{"compound": "CsBaBi", "space_group": "P4/nmm, tetragonal", "method": "DFT (r2SCAN)", "density [g/cm³]": 4.76, "formation energy with respect to competing phases [meV per atom]": 32, "cohesive energy of the solid [eV per atom]": 2.56}
{"compound": "YB2C", "space_group": "Pbam", "method": "r2SCAN+rVV10", "density [g/cm³]": 4.75, "formation energy with respect to competing phases [meV per atom]": -13, "cohesive energy of the solid [eV per atom]": 6.80, "density of states at the Fermi level [per eV per atom]": 0.20}
{"compound": "Ra3Ba2Zr3O11", "space_group": "P4/mmm", "method": "DFT (r2SCAN)", "density [g/cm³]": 7.26, "formation energy with respect to competing phases [meV per atom]": 3, "cohesive energy of the solid [eV per atom]": 6.36}
{"compound": "Na₂TiGeO₅", "space_group": "P4/nmm, tetragonal", "method": "DFT (r2SCAN)", "density [g/cm³]": 3.61, "formation energy with respect to competing phases [meV per atom]": -18, "cohesive energy of the solid [eV per atom]": 5.21, "experiment": "density 3.56 g/cm³ (single crystal, X-ray density, X-ray diffraction)"}
{"compound": "Fe₇Pt₂Ga", "space_group": "Cmmm, orthorhombic", "method": "DFT (r2SCAN)", "density [g/cm³]": 10.91, "formation energy with respect to competing phases [meV per atom]": 84, "cohesive energy of the solid [eV per atom]": 4.84, "density of states at the Fermi level [per eV per atom]": 0.63}
{"compound": "YAgTe2", "space_group": "P-421m", "method": "r2SCAN+rVV10", "density [g/cm³]": 6.40, "formation energy with respect to competing phases [meV per atom]": 2, "cohesive energy of the solid [eV per atom]": 4.21, "experiment": "density 6.45 g/cm³ (tetragonal, AgGdTe2 type, X-ray)"}
{"compound": "LuBiTeO6", "space_group": "P21212", "method": "DFT-PBE", "density [g/cm³]": 7.69, "cohesive energy of the solid [eV per atom]": 4.91}
{"compound": "cobalt phosphosulfide", "space_group": "Pmn2₁, orthorhombic", "method": "DFT (r2SCAN)", "density [g/cm³]": 5.02, "formation energy with respect to competing phases [meV per atom]": -90, "cohesive energy of the solid [eV per atom]": 4.30, "experiment": "CoPS (pyrite-type derivative, tetragonal): density 5.08 g/cm³ (298 K, X-ray density)"}
{"compound": "CsAlTe₃", "space_group": "P2₁/c, monoclinic", "method": "r2SCAN+rVV10", "density [g/cm³]": 4.59, "formation energy with respect to competing phases [meV per atom]": 8, "cohesive energy of the solid [eV per atom]": 3.20}
{"compound": "KNaTe", "space_group": "Pnma", "method": "DFT-PBE", "density [g/cm³]": 3.02, "formation energy with respect to competing phases [meV per atom]": -27, "cohesive energy of the solid [eV per atom]": 2.47}
{"compound": "MgCoGa₂", "space_group": "C2/m, monoclinic", "method": "DFT (r2SCAN)", "density [g/cm³]": 6.17, "formation energy with respect to competing phases [meV per atom]": 168, "cohesive energy of the solid [eV per atom]": 3.05, "density of states at the Fermi level [per eV per atom]": 0.39}
{"compound": "Zr₅Mn₅Si₅H₃", "space_group": "Pmmn, orthorhombic", "method": "DFT (r2SCAN)", "density [g/cm³]": 6.04, "formation energy with respect to competing phases [meV per atom]": 6, "cohesive energy of the solid [eV per atom]": 4.83, "density of states at the Fermi level [per eV per atom]": 0.31}